HSE06 hybrid DFT gives B2 YIn (space group Pm-3m) (r2SCAN structure) an average Fermi velocity of 7.20 ×10⁵ m/s.